Calculated properties

DFT-PBEsol predicts that CoB (#62) (remark: doubtful) has a density of states within about 0.2 eV of the Fermi level of 0.178 states/eV per atom. DFT-PBE predicts that NbTiBa2O6 (#123) (+1% biaxial strain in the (001) plane) has a density of states within about 0.2 eV of the Fermi level of 0.221 states/eV per atom, an energy relative to the unstrained cell of 2.608 meV/atom and a mean in-plane stress, positive in tension of 3.206 GPa. RPBE predicts that AgHf2 (#139) (at 1.5 GPa) has a density of states within about 0.2 eV of the Fermi level of 0.415 states/eV per atom and a mean Fermi velocity of 4.507 10⁵ m/s. DFT-PBE gives Nb2Se5 (#139) a density of states within about 0.2 eV of the Fermi level of 0.512 states/eV per atom. DFT-PBE predicts that NiCu5Ti4 (#123) has a density of states within about 0.2 eV of the Fermi level of 0.900 states/eV per atom and a spin polarisation near the Fermi level of 8.05 %. rev-vdW-DF2 gives CoCu (C2/m) a density of states within about 0.2 eV of the Fermi level of 0.855 states/eV per atom, a mean Fermi velocity of 2.962 10⁵ m/s, a spin polarisation near the Fermi level of -61.15 % and a largest spin moment on one atom of 1.506 μB. DFT (r2SCAN) gives Al4CuRu (#123) (+2% biaxial strain in the (001) plane) a density of states within about 0.2 eV of the Fermi level of 0.328 states/eV per atom and a mean in-plane stress, positive in tension of 4.129 GPa. LDA (VWN) gives MgSnO2 (R-3m) (on the lattice of MgZnO2) a density of states within about 0.2 eV of the Fermi level of 0.139 states/eV per atom. DFT-PBE gives HfTiN2 (C2/m) (+2.4% biaxial strain in the (001) plane, other dimensions held) a density of states within about 0.2 eV of the Fermi level of 0.449 states/eV per atom, an energy relative to the unstrained cell of 22.60 meV/atom and a mean in-plane stress, positive in tension of 13.33 GPa. DFT-PBE gives ordered Ta0.5Nb0.5N (#156) a density of states within about 0.2 eV of the Fermi level of 0.248 states/eV per atom and a mean Fermi velocity of 3.326 10⁵ m/s. DFT-PBEsol gives WRe (Cmmm) (-1% biaxial strain in the (100) plane) a density of states within about 0.2 eV of the Fermi level of 0.816 states/eV per atom, a mean Fermi velocity of 7.122 10⁵ m/s, an energy relative to the unstrained cell of 4.541 meV/atom and a mean in-plane stress, positive in tension of -4.881 GPa. BLYP gives Cd2AsI (#166) a density of states within about 0.2 eV of the Fermi level of 0.254 states/eV per atom and a mean Fermi velocity of 5.659 10⁵ m/s. MS2 predicts that ZrHfCN (#10) (-1.5% uniaxial strain along [001]) has a density of states within about 0.2 eV of the Fermi level of 0.240 states/eV per atom. DFT-PBE predicts that YNi4Al (P-6m2) (-1% biaxial strain in the (10-10) plane) has a density of states within about 0.2 eV of the Fermi level of 0.671 states/eV per atom, an energy relative to the unstrained cell of 2.321 meV/atom and a mean in-plane stress, positive in tension of -2.571 GPa. DFT-PBEsol gives Zn3Au3Si2 (Pmmm) (at 8 GPa) (remark: doubtful: the k-mesh, or the interpolation on it, may be too coarse) a density of states within about 0.2 eV of the Fermi level of 0.335 states/eV per atom. DFT (r2SCAN) gives δ-WN (P-6m2) a density of states within about 0.2 eV of the Fermi level of 0.485 states/eV per atom and a mean Fermi velocity of 7.380 10⁵ m/s. DFT (r2SCAN) gives MoRuCN (#187) (at 4 GPa) a density of states within about 0.2 eV of the Fermi level of 0.665 states/eV per atom. rVV10 gives ordered Ge1.5Si0.5C (#156) (at 2 GPa) a density of states within about 0.2 eV of the Fermi level of 0.309 states/eV per atom. TPSS gives tetragonal MoSi2 a density of states within about 0.2 eV of the Fermi level of 0.085 states/eV per atom. DFT-PBEsol predicts that NbBiLi2Se6 (#83) (at 0.5 GPa) has a density of states within about 0.2 eV of the Fermi level of 0.353 states/eV per atom. PW91 gives CdSe (#225) (remark: doubtful) a density of states within about 0.2 eV of the Fermi level of 0.190 states/eV per atom. WC predicts that AgInO (#123) has a density of states within about 0.2 eV of the Fermi level of 0.240 states/eV per atom and a mean Fermi velocity of 5.633 10⁵ m/s. revTPSS predicts that Zr2ScC3 (#139) (+4.5% biaxial strain in the (110) plane) has a density of states within about 0.2 eV of the Fermi level of 0.331 states/eV per atom. DFT-PBE gives fluorite-type Al2Pt (+2% biaxial strain in the (001) plane, other dimensions held) a density of states within about 0.2 eV of the Fermi level of 0.409 states/eV per atom, a mean Fermi velocity of 9.700 10⁵ m/s, an energy relative to the unstrained cell of 11.55 meV/atom and a mean in-plane stress, positive in tension of 5.103 GPa.